Computed values

| Crystal | Space group | System | Functional | Remark | Result |
|---|---|---|---|---|---|
| InAlSe3 | Cm | - | SevenNet-l3i5+D3(BJ) (machine-learned potential) | without LO-TO splitting | top optical phonon 366 cm⁻¹ |
| Al2AsSb | P3m1 | +2% uniaxial strain along [0001] | PBE | - | mean transverse strain -0.360 % |
| MgZnSe2 | P3m1 | - | HSE06@PBE | - | theoretical smallest direct gap 2.489 eV |
| In4P2AsSb | P-4m2 | -1.5% biaxial strain in the (001) plane | PW91 | - | theoretical band gap 0.00 eV |